Calculated properties

| Compound | Theory | Remark | Gate electrode EWF [eV] |
|---|---|---|---|
| V3Mo on amorphous ZrO2 | r2SCAN | a learned potential made the glass; this method failed a lab check: effective work function on HfO₂ | 3.961 |
| crystalline V3ZrN4 on amorphous Al2O3 | r2SCAN | a learned potential made the glass; this method failed its lab check | 3.510 |
| largely disordered Lu–amorphous ZrO₂ interface, with 7 O/nm² at the interface | r2SCAN | a learned potential made the glass; this method failed its lab check | 3.551 |
| W₃Au–amorphous HfO₂ interface | r2SCAN | a learned potential made the glass; this method failed a lab check: effective work function on HfO₂ | 4.136 |
| CoSi on amorphous ZrO2 | r2SCAN | a learned potential made the glass; this method failed a lab check: effective work function on HfO₂ | 4.110 |
| Bi₃Pd–amorphous Al₂O₃ interface | r2SCAN | a learned potential made the glass; this method failed a lab check: effective work function on HfO₂ | 4.376 |
| crystalline WZr–amorphous HfO₂ interface, with 7 O/nm² at the interface | r2SCAN | a learned potential made the glass; this method failed its lab check | 3.503 |
| crystalline Ti₃YN₄–amorphous HfO₂ interface, with 7 O/nm² at the interface | r2SCAN | a learned potential made the glass; this method failed its lab check | 5.231 |